Calculated properties

r²SCAN gives GaIn₂Ca in P4/mmm, No. 123 a PDOS(EF) of calcium 3d orbitals per eV per atom of Ca of 0.37, a PDOS(EF) of indium 5s orbitals per eV per atom of In of 0.071, a PDOS(EF) of indium 5p orbitals per eV per atom of In of 0.29, a PDOS(EF) of gallium 4s orbitals per eV per atom of Ga of 0.097 and a PDOS(EF) of gallium 4p orbitals per eV per atom of Ga of 0.33.